Crystal & Space group & System & Theory & Remark & Result \\
\hline
Rb₂HgO₂ & I4/mmm, #139 & (110) in-plane biaxial strain of -3% & PET-OMat-S+D3(BJ) (machine-learned potential) & - & total energy per atom referenced to zero strain 10.78 meV atom⁻¹; mean in-plane stress (negative in compression) -2.537 GPa \\
Sr2SBr2 & R-3m & - & vdW-DF3-opt2 & - & computed E_gap 3.45 eV \\
HfZr3N4 & Pm-3m & - & r2SCAN+D3(BJ) & - & atomic volume 11.8 Å³ per atom \\
In3GaAl3As7 & R3m & - & PBEsol & - & atomic volume 25.0 Å³ per atom \\
Ti2NbC2 & C2/c & - & r2SCAN & - & density of states within about 0.2 eV of the Fermi energy 0.470 states/eV per atom \\
Cd2Hg3Te5 & I-4m2 & - & SevenNet-l3i5 (machine-learned potential) & - & elastic tensor component C44 17.45 GPa; Poisson's ratio (Voigt–Reuss–Hill average) 0.342; longitudinal sound velocity v_l (polycrystalline) 2.748 km/s; aggregate shear-wave velocity V_S 1.346 km/s; θ_D^el 135.3 K \\
Ba₂PbSnSe₃S & Pm, #6 & - & HSE06 & doubtful & hole effective mass m_h* harmonically averaged over directions 0.499 m_0 \\
Li₂Mg₂SbP & P4mm, #99 & - & TASK & doubtful & hole effective mass m_h* harmonically averaged over directions 0.417 m_0 \\